## clean Mo(110), MoCl5 adsorbed on a full inhibitor layer of acetylacetone (enol) (bound by Hacac → C5H7O2* + ½ H2; 3.3 per nm²), 1.54 nm² of surface per supercell
transition-state theory on rev-vdW-DF2//r2SCAN+rVV10 results
remark: not checked against measurements; each molecule is taken to wait as the bound ion; the adsorbed precursor is ionized, so this holds only at about one per cell; with estimated vibrations
Arrhenius activation energy of molecular desorption (400 °C): 1.33 eV
log10 of the rate constant of molecular desorption in s⁻¹ (250 °C): 4.0
log10 of the rate constant of molecular desorption in s⁻¹ (400 °C): 6.9
log10 of the rate constant of molecular desorption in s⁻¹ (550 °C): 8.7

## AlOs (space group Pm-3m, No. 221)
RPBE + defect scattering theory results
remark: not checked against measurements; spin-orbit coupling would change it; it's magnetic in only some functionals
residual resistivity per at.% of excess Os (dilute limit, with Os on Al's site as the compensating defect): 6.33 μΩ cm

## Al(N(CH<sub>3</sub>)<sub>2</sub>)2I* → Al(N(CH<sub>3</sub>)<sub>2</sub>)2* + I* on the Al-terminated θ-CuAl<sub>2</sub>(001) surface
harmonic transition-state theory on rev-vdW-DF2 results
remark: this method missed its lab check on barriers
log10 of the forward rate constant in s⁻¹ (200 °C): 5.5
log10 of the forward rate constant in s⁻¹ (300 °C): 6.7
log10 of the forward rate constant in s⁻¹ (400 °C): 7.6
log10 of the backward rate constant in s⁻¹ (300 °C, per site at unit coverages): 8.5
log10 of the reaction probability per collision from the gas (300 °C): 0.0

## ZrHfO<sub>4</sub> (space group P2<sub>1</sub>, No. 4), substitutional silicon impurity at the zirconium site, alloy with an ordered atomic arrangement
DD-RSH-CAM results
remark: a charge may not be stable
transition level above valence band (0/-1): 5.56 eV
transition level below conduction band (0/-1): 1.18 eV
transition level above valence band (-1/-2): 5.63 eV
transition level below conduction band (-1/-2): 1.11 eV

## o-HfO<sub>2</sub> (space group Pca2<sub>1</sub>, No. 29), substitutional titanium impurity at the hafnium site, μ<sub>tot</sub>(q = -1) = 1 μB, μ<sub>tot</sub>(q = -2) = 2 μB
HSE06 + one-dimensional multiphonon theory results
remark: such values missed their lab check badly, and real capture can be far faster
direct multiphonon capture cross-section at 300 K (electron capture at charge -1): 4.5e-17 cm²
direct multiphonon capture cross-section at 150 K (electron capture at charge -1): 1.3e-17 cm²
direct multiphonon capture cross-section at 450 K (electron capture at charge -1): 7.1e-17 cm²
direct multiphonon capture coefficient at 300 K (electron capture at charge -1): 3.8e-10 cm³/s
activation energy of the capture cross-section near 300 K (electron capture at charge -1): 0.04 eV

## β-Si<sub>3</sub>N<sub>4</sub> (space group P6<sub>3</sub>/m, No. 176), substitutional vanadium impurity at the silicon site, most stable configuration of each charge state
DFT-HSE06 results
remark: not checked against measurements
relaxation volume (charge 0): 5.7 Å³

## conversion of adsorbed CH<sub>3</sub>CO and adsorbed oxygen into adsorbed CH<sub>2</sub>CO and adsorbed OH on Ir(211)
optB88-vdW//rev-vdW-DF2 results
remark: the same calculation in rev-vdW-DF2 missed its lab check; the barrier may be too low, as DFT didn't follow the whole path
activation barrier from the separately adsorbed reactants: 1.59 eV

## amorphous oxide of In and Ga in the atomic ratio 3:1, O vacancy (charge +1; the missing O was bonded to 4 In; nearest metals In at 2.0 Å, In at 2.2 Å, In at 2.3 Å, In at 3.0 Å and Ga at 3.2 Å)
HSE06 on r2SCAN geometries results
remark: not checked against measurements; a learned potential made the glass; it may ionize in a larger cell; this form is never the stable one in HSE06
standard deviation of the whole ESR pattern from In, Ga and H hyperfine splittings: 610.6 mT
standard deviation of the whole ESR pattern from In, Ga and H hyperfine splittings (without the nucleus that adds most): 55.0 mT
participation ratio of the spin (as a share of a cell of about 180 atoms): 0.032

## dissociative electron capture by gaseous GeCl<sub>2</sub>I to give GeCl<sub>2</sub>⁻ and atomic iodine
PBE0-D3(BJ)//ωB97X-D3(BJ) results
remark: not checked against measurements
thermochemical threshold energy at 0 K: -0.54 eV

## amorphous oxide of In and Ga in the atomic ratio 2:1, In atom (bonded to 6 O; 3.08 Å from the defect) at an O vacancy holding one H (charge +1; as H on metal; the missing O was bonded to 1 In and 2 Ga; nearest metals Ga at 2.1 Å, Ga at 2.5 Å, In at 3.1 Å, Ga at 3.2 Å and Ga at 3.6 Å)
HSE06 on r2SCAN geometries results
remark: such values missed their lab check, which had only other elements; a learned potential made the glass
quadrupole coupling C_Q of ¹¹⁵In: 284 MHz

## 2H-WS<sub>2</sub> (space group P6<sub>3</sub>/mmc, No. 194), substitutional rhenium impurity at the tungsten site
DD-RSH-CAM results
highest stable charge: 1 e
lowest stable charge: -1 e

## gaseous TiCl3(NCO), name: trichloro(isocyanato)titanium
ωB97M-V//ωB97X-D3(BJ) results
N 2p share of the orbital emptied by vertical ionization: 45 %
Cl 3p share of the orbital emptied by vertical ionization: 26 %
O 2p share of the orbital emptied by vertical ionization: 24 %
root-mean-square radius of the orbital emptied by vertical ionization: 2.2 Å

## InGaZnO<sub>4</sub> in a low-density amorphous state at 5.24 g/cm³, O atom (bonded to 2 Ga and 1 Zn; 2.93 Å from the defect) at interstitial H (charge -1; as H on metal; nearest metals Ga at 1.6 Å, Zn at 3.1 Å, Zn at 3.2 Å, Ga at 3.2 Å and Zn at 3.3 Å)
DFT-r2SCAN results
remark: such values missed their lab check; a learned potential made the glass; usually not the lowest form at this charge
quadrupole coupling C_Q of ¹⁷O: 4.06 MHz
field-gradient asymmetry η: 0.29

## conversion of adsorbed CH<sub>3</sub>CH and adsorbed oxygen into adsorbed CH<sub>3</sub>C and adsorbed OH on Rh(111)
r2SCAN+rVV10//rev-vdW-DF2 results
remark: the same calculation in rev-vdW-DF2 missed its lab check; only an estimate, as no saddle converged; the slab's lower magnetic state isn't used
activation barrier from the separately adsorbed reactants: 0.83 eV

## InP, aluminum interstitial, net charge +3 e
DFT-PBEsol results
on-site force constant of Al (in any direction): 7.4 eV/Å²

## NiSi2, B step (close-packed, with a triangular microfacet) on the (111) surface, fluorite structure, unreconstructed, terrace ending in a whole Si-Ni-Si layer, one layer high, from the vicinal (221) surface with terraces 11.0 Å wide, second lowest-energy edge termination in PBEsol at midway chemical potentials, whose least coordinated atom is Ni with 4 neighbours, with 1 fewer Si atom per period than the crystal and its terraces would have, mean over the Si atoms with 6 neighbours within 2.80 Å
DFT-PBEsol results
outward displacement from the bulk site (normal to the vicinal surface): -0.08 Å
mean change in its bond lengths from the bulk: -1.5 %

## (31-43) twin boundary in A3 Ru
DFT-PBEsol results
remark: the same calculation in r2SCAN missed its lab check
grain boundary energy: 2.198 J/m²

## reaction in water in which HO<sub>2</sub>⁻ oxidizes the Si–Ge bond of Si(OSiH<sub>3</sub>)<sub>3</sub>-GeH<sub>3</sub> (a molecular model of SiGe underneath its native oxide), microsolvated by 3 additional H2O, c(etchant) = 1 mol/L, oxidation in multiple steps
B3LYP-D4/C-PCM results
remark: this method missed its lab check; ωB97M-V's barriers for Ge and SiGe are far above those from measured etch rates
Gibbs energy rise at 25 °C (between the two points that set ωB97M-V's barrier): 18.9 kJ/mol

## clean W(110), reaction [C6H13S]* + Mo(CO)6 → [C6H13S]Mo(CO)5* + CO at a full inhibitor layer of hexanethiol (bound by HexSH → C6H13S* + ½ H2; 6.1 per nm²), 1.48 nm² of surface per supercell
r2SCAN+rVV10 results
remark: not checked against measurements; other bonds change too; the separated products may be too high
reaction energy (from the separated reactants to the separated products): 1.12 eV

## alpha-Al<sub>2</sub>O<sub>3</sub> (space group R-3c, No. 167), substitutional iridium impurity at the aluminum site, μ<sub>tot</sub>(q = -2) = 2 μB, μ<sub>tot</sub>(q = -3) = 1 μB
HISS results
remark: one charge is never the lowest (negative U); the spin is unsure; a lower electronic state was found; such values missed their lab check
vertical photoionization energy (electron release from charge -3): 4.16 eV
vertical emission energy if radiative (hole capture at charge -3): 5.29 eV

## gas-phase dissociative ionization e⁻ + IrCp(PMe3) → IrCp + PMe3⁺ + 2 e⁻
ωB97M-V//ωB97X-D3(BJ) results
remark: not checked against measurements
thermochemical threshold energy at 0 K: 10.65 eV

## fcc Ir(111) / L10 TiAl(101) junction, lowest layer listed first, 4 and 2 surface cells matched, strain within 2.5%, close-packed rows parallel
LDA + Landauer transport results
remark: the same calculation in r2SCAN missed its lab check on sharp joins of pure metals; an idealized interface; its magnetic state is unsure
specific resistance: 1.11 fΩ m²
mean electron reflection probability (incident from the lower Ir): 72.4 %
mean electron reflection probability (incident from the upper TiAl): 41.7 %
Landauer conductance per area: 0.5123 ×10¹⁵ S/m²

## additional H atom in a-WSi<sub>2</sub>, ZPE-uncorrected, 1.81, 1.82 and 1.86 Å from nearby tungsten atoms, at the highest TS of one cell's lowest-barrier percolating path
DFT-r2SCAN results
remark: not checked against measurements; the chain of hops may not join up in DFT; for H in metallic glasses such barriers are mostly above the measured ones; a learned potential made the glass
activation energy of permeation (per atom, from H2 gas): 1.08 eV
activation energy of diffusion: 1.06 eV

## wurtzite InN (space group P63mc), Sn on In's site, charge +1, no free-carrier scattering, 1e20 defects/cm³
HSE06 (partly with r2SCAN force constants) + T-matrix and Boltzmann transport results
remark: the same calculation in r2SCAN missed its lab check on dopants that give free carriers; the defect's scattering is probably a little low
mean phonon-defect scattering rate from the force-constant change alone (0.5 THz): 0.0025 ns⁻¹
mean phonon-defect scattering rate from the force-constant change alone (1 THz): 0.040 ns⁻¹
mean phonon-defect scattering rate from the force-constant change alone (1.5 THz): 0.20 ns⁻¹
mean phonon-defect scattering rate from the force-constant change alone (2 THz): 0.66 ns⁻¹
mean phonon-defect scattering rate from the force-constant change alone (3 THz): 7.0 ns⁻¹
mean phonon-defect scattering rate from the force-constant change alone (4 THz): 10 ns⁻¹

## pair of neutral Ru and Sb atoms in vacuum, lowest-energy state found, with respect to the isolated atoms
scalar-relativistic LDA results
remark: not checked against measurements
interaction energy (1.4 Å apart): 41.50 eV
interaction energy (1.5 Å apart): 25.10 eV
interaction energy (1.6 Å apart): 14.27 eV
interaction energy (1.8 Å apart): 2.504 eV
interaction energy (2 Å apart): -2.320 eV
interaction energy (2.2 Å apart): -3.808 eV

## tetragonal (P42/nmc) ZrO2 with Mn on 3.12% of the cation sites and compensating vacancies on 1.56% of the O sites, stress-free, one quasi-random Zr31MnO63 cell
r2SCAN+rVV10 results
remark: this method missed its lab check
mean static permittivity (at fixed strain): 47.0
lowest principal static permittivity (at fixed strain): 19.3
middle principal static permittivity (at fixed strain): 60.7
highest principal static permittivity (at fixed strain): 61.1

## [IrCl(H2O)5]²⁺(aq), octahedral, spin multiplicity 1
B3LYP-D4/C-PCM with no outer waters results
remark: a structure keeps a stray imaginary mode
O-H bond length of the most positive H: 0.976 Å
zero-point energy: 343.9 kJ/mol
coordination number of Ir: 6

## an isolated pair of neutral Sb and Os atoms, lowest electronic state found, spin-unrestricted
scalar-relativistic r2SCAN results
net number of unpaired spins (0.4 Å apart): 1
net number of unpaired spins (0.6 Å apart): 1
net number of unpaired spins (0.7 Å apart): 1
net number of unpaired spins (0.8 Å apart): 1
net number of unpaired spins (0.9 Å apart): 1
net number of unpaired spins (1 Å apart): 1

## amorphous In-Ga oxide (In:Ga = 1:1), In atom (bonded to 5 O; 3.98 Å from the defect) at interstitial H (charge +1; as a hydroxyl; nearest metals Ga at 2.4 Å, In at 2.6 Å, In at 2.6 Å, In at 2.9 Å and In at 3.2 Å)
DFT-r2SCAN results
remark: not checked against measurements; a learned potential made the glass; without the cell's charged background, about 0.2 eV higher per unit of positive charge; with the core hole its sign may differ
initial-state In 1s binding-energy shift (relative to its element's mean in the defect-free film): -0.07 eV
initial-state In 1s binding-energy shift (relative to the same atom without the defect): 0.01 eV

## Ca<sub>5</sub>Ge<sub>3</sub> (space group I4/mcm, No. 140), r2SCAN-optimized geometry
r2SCAN with spin–orbit coupling results
remark: the structure isn't fully relaxed; its Fermi surface is small, so slight doping could change this greatly
ballistic conductance per area (across the (001) plane): 0.0459 ×10¹⁵ S/m²
ballistic conductance per area (across the (100) plane): 0.0405 ×10¹⁵ S/m²
ballistic conductance per area (across the (110) plane): 0.0415 ×10¹⁵ S/m²
ballistic conductance per area (across the (101) plane): 0.0423 ×10¹⁵ S/m²
ballistic conductance per area (across the (111) plane): 0.0422 ×10¹⁵ S/m²

## pair of neutral Al and Au atoms in vacuum, lowest-energy state found, with respect to the isolated atoms
scalar-relativistic MP2 results
remark: not checked against measurements
interaction energy (0.6 Å apart): 836.1 eV
interaction energy (0.7 Å apart): 496.8 eV
interaction energy (0.8 Å apart): 308.8 eV
interaction energy (0.9 Å apart): 196.2 eV
interaction energy (1 Å apart): 124.5 eV
interaction energy (1.1 Å apart): 78.44 eV

## amorphous HfO<sub>2</sub> on single-layer MoS<sub>2</sub>, O atom (bonded to 2 Hf at 1.99 to 2.02 Å with an angle of 153°; 1.7 Å from the defect's centre; 2.4 Å into the amorphous HfO2 from the interface) at an O vacancy (charge +2; 2.1 Å into the amorphous HfO2 from the interface) in a stack
PBEsol ΔSCF on HSE06+D3(BJ) geometries results
remark: atoms' shifts narrowly missed their lab check; one small model of the interface; not converged with the cell's size
core-level O 1s binding-energy shift (relative to the mean line inside the amorphous HfO2 without the defect): 0.15 eV
initial-state part of the O 1s shift (relative to the mean line inside the amorphous HfO2 without the defect): 0.32 eV